DFT results

We ran HSE06 on HfTaNbC₂ (Imm2) (-2% (001) biaxial strain) and found that its average volume per atom is 13 A^3/atom.
When YSc₃Al₄Ge₄ (Cm) is calculated with r²SCAN+rVV10, the D(E) averaged from about 0.4 eV below to about 0.4 eV above E_F is 0.307 states/eV per atom.
We ran HSE06 on Ga4SnSb2Te (I-42m) (at 2 GPa) and found that its calculated E_g (direct) is 0.937 eV.
We ran DD-RSH-CAM on Ca₂AlTaO₆ (Fm3̄m) (keeping the Sr₂AlTaO₆ lattice) and found that its calculated electronic band gap is 6.3 eV.
When KAlSe₂ (C2) is calculated with WC, the electron band mass is 0.30 m_0.
We ran MACE-MPA-0 (machine-learned potential) on GdAgO₂ (R3̄m) and found that its max. Γ phonon freq. (computed cell) is 549.0 cm⁻¹.
We ran PBEsol+U+SOC on Li2MnSnSe4 (I-4) (-1.5% biaxial strain in the (001) plane) and found that its net magnetization is 0.0 μB/atom.
We ran r2SCAN on NaLa2TaO6 (P21/c) (-1.6% biaxial strain in the (010) plane) and found that its static dielectric constant κ is 24.
We ran revTPSS on RuB (I4₁md) and found that its D(E) averaged from about 0.2 eV below to about 0.2 eV above E_F is 0.623 states/eV per atom, its average Fermi velocity is 3.182 10⁵ m/s and its structural energy difference relative to the P6̄m2 form is 77.87 meV atom⁻¹.
We ran SOGGA on Mg2Sn2P3As (C2) and found that its bulk modulus K is 59 GPa.
When TaRuAl (P6̄2m) is calculated with MS1, the formation energy per atom is -0.5 eV atom⁻¹.
When CoNi₂Ga₃ (P4/mmm) (at 2 GPa) is calculated with PBEsol, the D(E) averaged from about 0.2 eV below to about 0.2 eV above E_F is 0.545 states/eV per atom.